Calculated properties

| Formula | Case | Method | Remark | Result |
|---|---|---|---|---|
| substitutional Cu at a site 0.7 Å below the Mo(111) surface | - | RPBE on rescaled rev-vdW-DF2 geometries | the same calculation in rev-vdW-DF2 missed its lab check on pure metals | substitution energy (Cu taken from solid Cu, Mo returned to solid Mo) 0.32 eV |
| Ru-site V in amorphous Ru50Ta50 | mean over sites | PBEsol on r²SCAN geometries | not checked against measurements; a learned potential made the glass; only 2 sites gave a value | substitution energy (against bulk V and bulk Ru) 0.18 eV |
| B in place of one Ni atom 2.1 Å below the Al/Ni-terminated NiAl(110) surface | B relaxes off the site | r²SCAN+rVV10 on rescaled rev-vdW-DF2 geometries | the same calculation in rev-vdW-DF2 missed its lab check on pure metals | substitution energy (B taken from gaseous BH3 minus 3/2 H2, Ni returned to ferromagnetic solid Ni) 1.45 eV; segregation energy (from the like site 4.2 Å deep, negative if this site is favored) -0.36 eV |
| substitutional Rh on one Si site 6.1 Å below the Si-terminated CoSi2(111) surface | - | BEEF-vdW on rescaled rev-vdW-DF2 geometries | the same calculation in rev-vdW-DF2 missed its lab check on pure metals; the thin clean slab is slightly more stable with its upper planes slid | substitution energy (Rh taken from solid Rh, Si returned to solid Si) 0.29 eV |
| Si substituting for one Ru atom in the first layer of the Ru(10-11) surface | - | r²SCAN+rVV10 on rescaled rev-vdW-DF2 geometries | the same calculation in rev-vdW-DF2 missed its lab check on pure metals | substitution energy (Si taken from solid Si, Ru returned to solid Ru) -1.94 eV; segregation energy (from the like site 4.4 Å deep, negative if this site is favored) -1.51 eV |
| RhAl(110) slab with one Sb atom substituted at the Rh site 4.3 Å below its Al/Rh-terminated surface | - | RPBE on rescaled rev-vdW-DF2 geometries | the same calculation in rev-vdW-DF2 missed its lab check on pure metals | substitution energy (Sb taken from gaseous SbH3 minus 3/2 H2, Rh returned to solid Rh) 3.89 eV |
| Si-terminated NiSi2(111) slab with one Zr atom substituted for Si in its uppermost atomic plane | - | RPBE on rescaled rev-vdW-DF2 geometries | the same calculation in rev-vdW-DF2 missed its lab check on pure metals | substitution energy (Zr taken from solid Zr, Si returned to solid Si) 0.25 eV; segregation energy (from the like site 4.6 Å deep, negative if this site is favored) 0.11 eV |
| one molybdenum atom replacing silicon 4.2 Å into CsCl-type RuSi from the (110) facet terminated by ruthenium and silicon | - | RPBE on rescaled rev-vdW-DF2 geometries | the same calculation in rev-vdW-DF2 missed its lab check on pure metals | substitution energy (Mo taken from solid Mo, Si returned to solid Si) 2.15 eV |
| substitutional I on one Si site 2.5 Å below the Si-terminated (112) surface of tetragonal MoSi2 | - | RPBE on rescaled rev-vdW-DF2 geometries | the same calculation in rev-vdW-DF2 missed its lab check on pure metals; metastable, as a structure with a displaced host atom lies lower | substitution energy (I taken from gaseous HI minus ½ H2, Si returned to solid Si) 4.44 eV; segregation energy (from the like site 4.4 Å deep, negative if this site is favored) 0.06 eV |
| Ta substituting for one Ir atom in the first layer of the Ir(111) surface | - | r²SCAN+rVV10 on rescaled rev-vdW-DF2 geometries | the same calculation in rev-vdW-DF2 missed its lab check on pure metals | substitution energy (Ta taken from solid Ta, Ir returned to solid Ir) -2.14 eV; segregation energy (from the like site 4.4 Å deep, negative if this site is favored) 0.25 eV |
| Ge_Ta substitutional defect in amorphous Ta36Si14N50 | mean over sites | RPBE on r²SCAN geometries | not checked against measurements; a learned potential made the glass; only 1 site gave a value | substitution energy (against bulk Ge and bulk Ta) 2.00 eV |
| substitutional W on one Si site 4.5 Å below the Si-terminated IrSi(011) surface | axes b < a < c | r²SCAN+rVV10 on rescaled rev-vdW-DF2 geometries | the same calculation in rev-vdW-DF2 missed its lab check on pure metals; a whole plane shifted sideways, so it may depend on the slab's size | substitution energy (W taken from solid W, Si returned to solid Si) 2.29 eV |